Computed values

## InAl3As4 in #215, Hf_In, ordered phase of the alloy
r2SCAN results
Bader charge of the Hf atom (defect charge +1): 1.86 e

## fluorinated monoclinic HfO2(-111), with 18.3 F per nm², top Hf atom (originally bonded to 6 F; already out on the surface, 6.3 Å from its lattice site) carrying 4 OiPr (the surface has 4 F fewer), in a rebuilt form of the surface, 1.31 nm² cell
r2SCAN+rVV10 results
remark: includes a rearrangement of the surface; the surface has many rebuilt forms, and lower ones may exist; the surface is metastable, as it has a lower form
Bader charge of the Hf atom: 2.67 e
total Bader charge of the ligands: -2.38 e
outward displacement of the Hf atom: -0.57 Å
length of the Hf atom's shortest bond to the surface: 2.21 Å
number of the Hf atom's remaining bonds to the surface: 2

## MgZn7Se8 in F-43m, Hf on Zn's site, an ordered alloy, on the 4b site with 4 Se neighbours at a mean 2.47 Å
r2SCAN results
Bader charge of the Hf atom (defect charge +2): 2.06 e